Calculated properties

crystal & space group & functional & remark & result \\
\hline
GaAl$_{3}$N$_{3}$As & #156 & DFT-PBEsol & - & density of states N(E) averaged over approximately E$_{F}$ ± 0.2 eV 0.140 states/eV per atom \\
Sc$_{2}$MoAl$_{3}$ & #166 & DFT-r2SCAN & - & density of states N(E) averaged over approximately E$_{F}$ ± 0.2 eV 0.721 states/eV per atom; direction-averaged Drude plasma frequency 3.763 eV; ab-plane unscreened plasma frequency 3.781 eV; c-axis unscreened plasma energy 3.727 eV; directionally averaged resistivity–mean free path product 13.84 10⁻¹⁶ Ω m²; ρλ figure of merit for basal-plane transport 13.28 10⁻¹⁶ Ω m² \\
Ti$_{3}$GeN$_{4}$O$_{2}$ & #1 & r²SCAN+D3(BJ) & doubtful & hole effective mass m$_{h}$* harmonically averaged over directions 2.017 m₀ \\
NaHS & #160 & DFT-HSE06 & - & theoretical bandgap 4.4 eV \\